monoclinic HfZr7N8 in #12 was studied in GGA-PBE, where its ΔE_f equals -1.7 eV atom⁻¹.

Within PET-MAD-S 1.6 (machine-learned potential), the (11-20) surface plane of hexagonal WN in #186 (7.2 Å thick layer) is found to have a surface energy of 1.6 J/m^2.

Within GGA-PBE, orthorhombic TaNbCTe in #44 is found to have a bulk elastic modulus of 149 GPa.

The (100) surface plane of orthorhombic HfSiO4 in #31 (8.9 Å thick layer) was studied in HSE06@PBE, where its CBM depth below vacuum equals 2.1 eV.

monoclinic NaLiGe2Si2N6 in #8 was studied in PET-OMAD-S (machine-learned potential), where its bulk elastic modulus equals 150 GPa.

A neutral Si vacancy (next to 1 C) in Si3C in R-3m (32-atom cell) was studied in GFN1-xTB (tight binding), where its density of states N(E) averaged over approximately E_F ± 0.4 eV equals 0.224 states/eV per atom.

An I substitutional on Te (next to 2 Mn and 2 Zn) in monoclinic MnZn2Te3 in #8 (substituted fraction x = 1/18) was studied in GGA-PBE (remark: doubtful), where its net spin magnetization integrated over the cell equals 0.026 μB and its maximum site-projected spin moment equals 4.108 μB.

The (11-20) surface of SnSi3 in R3m (6.1 Å film, hydrogen-capped) was studied in DFT-LDA (remark: doubtful: it includes the strain energy of another functional's geometry), where its surface formation energy with respect to the bulk and H2 molecules equals 0.096 J/m^2.

A film, in (0001) orientation, of Bi (ca. 8 Å thick, outermost bismuth exchanged for indium) was studied in DFT-LDA, where its density of states N(E) averaged over approximately E_F ± 0.2 eV equals 0.412 states/eV per atom.

Within GGA-PBEsol, a neutral Ti-on-Al antisite defect (site 2 of 2) in tetragonal TiNbRu4Al2 in #123 (periodic cell with 32 atoms) is found to have a density of states N(E) averaged over approximately E_F ± 0.4 eV of 0.518 states/eV per atom.

Within HSE06@PBE, a nanosheet of 4H-CdI2 (2L) is found to have an ionization energy of 6.9 eV.

The (11-20) surface plane of rhombohedral Zn2AsBr in #160 (10.1 Å thick layer) was studied in DFT-LDA, where its surface energy equals 0.3 J/m^2.